[rev-vdW-DF2] the reaction SiH3SiH* → SiH3* + SiH* on Si-terminated C49-TiSi2(021) (axes a < c < b) (remark: not checked against measurements): reaction energy (each species adsorbed separately) = -0.62 eV
[r²SCAN] MoP (molybdenum phosphide) [P-6m2], WC-type phase, stretched in the [10-10] direction under uniaxial stress conditions: strain energy (at 15% tensile strain) = 231.5 meV/atom, strain energy (at 17.5% tensile strain) = 298.4 meV/atom, strain energy (at 18.4% tensile strain) = 324.3 meV/atom, strain energy (at 20% tensile strain) = 366.2 meV/atom, strain energy (at 22.5% tensile strain) = 429.8 meV/atom
[HSE06] hexagonal GaN, vacancy on the Ga sublattice, charge 0, spin 3/2, about C3v symmetry, nucleus: Ga with 4 N at 1.94 to 1.95 Å, 4.41 Å from the atom with the most spin, mean of 6 alike: quadrupole coupling eQVzz/h of ⁶⁹Ga = 2.27 MHz, field-gradient asymmetry η = 0.41, net spin on the atom (in its Voronoi cell) = 0.000 electrons
[r²SCAN] 4H-SiC [P6₃mc], Na at an interstitial site, 4H polytype, charge state +1: distance from Na to Si (the 4th to 6th nearest Si) = 2.47 Å, stretching force constant between Na and Si (the 4th to 6th nearest Si) = 5.0 eV/Å²
[rev-vdW-DF2] formation of gas-phase Ga₂Br₆ from crystalline Ga₂Br₆, P21/c phase, molecular solid, 2 formula units in each primitive cell (remark: this method missed its lab check on differences between like compounds): change in zero-point energy on sublimation = -1.7 kJ/mol
[r2SCAN-D4/SMD//B3LYP-D4] aqueous-phase reaction between H₂O₂ and Si(OH)₃(OSi(OH)₃) producing Si(OH)₃(OOH) and Si(OH)₄, undissociated solutes at 1 mol L⁻¹ in pure water, no explicit solvent molecules (remark: checked against only a few measurements): Gibbs energy of reaction at 25 °C = 21.1 kJ/mol
[rev-vdW-DF2] Ge_Ta defect at a depth of 3.3 Å in N-terminated ε-TaN(10-11) (remark: this method missed its lab check on pure metals): substitution energy (Ge taken from solid Ge, Ta returned to solid Ta) = 3.98 eV
[scalar-relativistic CCSD(T)] free pair of neutral molybdenum and indium atoms, zero of energy at infinitely separated atoms, lowest electronic state obtained (remark: not checked against measurements): interaction energy (0.4 Å apart) = 5631.8 eV, interaction energy (0.45 Å apart) = 4016.9 eV, interaction energy (0.5 Å apart) = 2970.6 eV, interaction energy (0.6 Å apart) = 1709.6 eV, interaction energy (0.7 Å apart) = 1000.7 eV, interaction energy (0.8 Å apart) = 587.6 eV
[rev-vdW-DF2] reaction Ni(acac)* + H* → Ni* + Hacac* on Al/Ni-terminated NiAl(110), Hacac: acetylacetone (enol), acac: acetylacetonate (remark: this method puts whole depositions too far uphill): reaction energy (each species adsorbed separately) = 1.06 eV
[RPBE//rev-vdW-DF2] adsorbed Cl atom on the Si-terminated tetragonal MoSi₂(112) surface precovered with 7.3 Si atoms/nm², supercell area of 1.24 nm² (remark: the same calculation in rev-vdW-DF2 missed its lab check on clean surfaces; the surface itself rearranges; the layer rearranges into a lower form than its reference; the search may have missed a lower arrangement of the layer): adsorption energy (negative if bound) = -3.21 eV, change in adsorption energy from the clean surface (positive if weaker) = 0.24 eV
[harmonic transition-state theory on r2SCAN+rVV10//rev-vdW-DF2] reaction Al(acac)Cl* → Al(acac)* + Cl* on Al-terminated θ-CuAl2(001), acac: acetylacetonate (remark: the same calculation in rev-vdW-DF2 missed its lab check on barriers; the surface itself rearranges): log10 of the forward rate constant in s⁻¹ (200 °C) = 3.0, log10 of the forward rate constant in s⁻¹ (300 °C) = 4.7, log10 of the forward rate constant in s⁻¹ (400 °C) = 6.0, log10 of the backward rate constant in s⁻¹ (300 °C, per site at unit coverages) = 12.2
[PBEsol + Boltzmann transport with a constant mean free path] L12 ScGa₃ [Pm-3m], crystal structure from r2SCAN (remark: the same calculation in r2SCAN missed its lab check): apparent carrier density from the size of the mean Hall coefficient at 295 K = 4.89 ×10²² cm⁻³, Hall mobility at 295 K per nm of mean free path = 1.41 cm²/(V s)
[scalar-relativistic CCSD(T)] an isolated pair of neutral Ni and Sr atoms, lowest electronic state found, classical scattering by the repulsive part of the potential, by centre-of-mass energy (remark: not checked against measurements): momentum-transfer cross section (at 100 eV) = 3.69 Å², momentum-transfer cross section (at 300 eV) = 2.36 Å², momentum-transfer cross section (at 1000 eV) = 1.35 Å², momentum-transfer cross section (at 3000 eV) = 0.704 Å²
[HSE06] c-Si, H at an interstitial site complexed with substitutional Sn, net magnetization 1 μB (q = 0), 0 μB (q = -1) (remark: one charge is never the lowest (negative U); such barriers missed their lab check, and real ones can be far lower): Marcus capture barrier (electron capture at charge 0) = 0.45 eV, Marcus capture barrier (hole capture at charge -1) = 0.50 eV
[r²SCAN] TaC (tantalum carbide) [Fm-3m], Ge incorporated on the Ta sublattice (remark: not checked against measurements): solution energy (against bulk Ge and bulk Ta) = 4.81 eV
[PBE0-D3(BJ)/SMD//B3LYP-D4 with 12 explicit outer waters] aqueous-phase deprotonation reaction [TiO(C₂H₄O₂)(H₂O)₄]²⁺ → [TiO(C₂H₃O₂)(H₂O)₄]⁺ + H⁺, ligand, in any protonation state: acetate (remark: the same calculation in ωB97M-V/SMD missed its lab check; the method's mean absolute error on like measurements is 2.2 log units): pKa at 25 °C = -1.4
[r2SCAN-D4/SMD//B3LYP-D4] attack of aqueous HO₂⁻ on the Si model cluster SiH(SiH₃)₂-SiH₃ that splits the Si–Si bond while preserving the anion's O–O linkage, 3 added explicit waters, c(etchant) = 1 mol/L, along the associative path (remark: this method missed its lab check; the change with temperature is unreliable): log10 of the Eyring rate per bond in s⁻¹ (80 °C, 1 mol/L of etchant) = 0.1
[ωB97X-D3(BJ)] gaseous SnHMe2⁻, singlet, anion of: hydridodimethyltin: zero-point energy = 2.061 eV
[harmonic transition-state theory on r2SCAN+rVV10//rev-vdW-DF2] CH₃NCH₂CHN(CH₂)CH₃* fragmentation step giving CH₃NCH₂CH* + CH₃NCH₂* on a NiSi(111) slab with an Ni/Si mixed termination (remark: the same calculation in rev-vdW-DF2 missed its lab check on barriers): log10 of the forward rate constant in s⁻¹ (200 °C) = 3.4, log10 of the forward rate constant in s⁻¹ (300 °C) = 5.3, log10 of the forward rate constant in s⁻¹ (400 °C) = 6.6, log10 of the backward rate constant in s⁻¹ (300 °C, per site at unit coverages) = -9.6
[transition-state theory on r2SCAN+rVV10] W (110), bare, (cyclopentadienyl)tris(dimethylamido)hafnium adsorbed on a full inhibitor layer of N,N-dimethylaniline (bound by PhNMe2 → C8H10N* + ½ H2; 2.0 per nm²), less one molecule per cell,, surface cell area 1.48 nm² (remark: not checked against measurements; with estimated vibrations): Arrhenius activation energy of molecular desorption (250 °C) = 2.24 eV, log10 of the prefactor of molecular desorption in s⁻¹ (250 °C) = 24.0, log10 of the rate constant of molecular desorption in s⁻¹ (150 °C) = -2.6, log10 of the rate constant of molecular desorption in s⁻¹ (250 °C) = 2.5, log10 of the rate constant of molecular desorption in s⁻¹ (350 °C) = 5.9
[ωB97M-V/SMD//B3LYP-D4] the third transition state in the aqueous cleavage of the Si-O bond of Si(OSiH3)2F-OSiH3 (a cluster model of SiO2) by HF with H3PO4, 3 further explicit waters, etchant at 1 mol/L, its parts already together, associative path; at this point: Si-O breaks: Si-O Wiberg bond order (bond to the leaving group) = 0.28, intrinsic atomic orbital charge on the central Si = 1.99 e, intrinsic atomic orbital charge on the leaving O = -0.86 e
[r2SCAN+rVV10] bare amorphous Al2O3, reaction Al(HCOO)* + HCOOH(g) → Al(HCOO)2* + H* (on O) at a top Al atom (originally bonded to 3 O), 1.11 nm² cell (remark: not checked against measurements; one patch of a glass that a learned potential made): reaction energy of the ligand's uptake = -2.73 eV
[GGA-PBEsol] SrSnO₃ perovskite, biaxially strained (111) film, ε = -2%, space group P21/c (remark: not checked against measurements): lowest zone-center optical phonon (20-atom cell, no LO-TO splitting) = 99 cm-1, highest zone-center optical phonon (20-atom cell, no LO-TO splitting) = 739 cm-1
[rev-vdW-DF2] bare (100)-oriented copper surface, ordered monolayer of the amine C18H39N (R-NH2 → RNH2*, R = octadecyl), grafting density 5.26 molecules/nm², 2 per simulation cell (remark: this kind of calculation missed its lab check; such tilts were far too large; not every molecule is bonded to the surface): mean tilt of the tails from the surface normal = 23.5 degrees